monoclinic In₂Zr₆P₃S₆ in C2/m, no. 12, (001) surface plane; RPBE; ΔE_H (RPBE): 1.20 eV
Rb2Li2Cu2SeS2 in I-4m2; rev-vdW-DF2; average volume per atom: 20.4 Å^3/atom
cubic NiZnAs in F-43m, no. 216; revTPSS; enthalpy of formation: -0.20 eV atom⁻¹
GaSnSbO6 in P42nm, pair: Sb Sn; PET-MAD, in a cluster expansion on structures that the potential relaxed and DFT didn't; order–disorder transition temperature from an MLIP-based cluster expansion: 720 K; temperature at which the structure becomes fully disordered in a cluster expansion trained on machine-learning potential energies: 760 K; antisite fraction at 1000 K from an MLIP-based cluster expansion: 50 %; ordering energy ΔE_ord (CE trained on ML potential energies): 13 meV/atom
orthorhombic Rh₂In₃As in Fmm2, no. 42; r2SCAN; net spin moment: 0.00 μ_B/atom
KSrSiTe3 in C2/m; HSE06; theoretical min. direct gap: 2.81 eV; theoretical E_gap with SO coupling: 2.65 eV
WMo2BC in Cmcm, no spin; r2SCAN; enthalpy of formation: -0.24 eV atom⁻¹
rhombohedral CaSn₂As₂ in R-3m, no. 166; r²SCAN+rVV10; mean specific surface energy of the Wulff polyhedron: 0.46 J/m2; largest {hkl} Wulff area fraction: 46 %; flatness of the minimum-surface-energy crystal shape: 1.53; equilibrium crystal shape (ECS) elongation: 1; Wulff shape sphericity Ψ: 0.84; E_form (5 nm NP): -0.525 eV atom⁻¹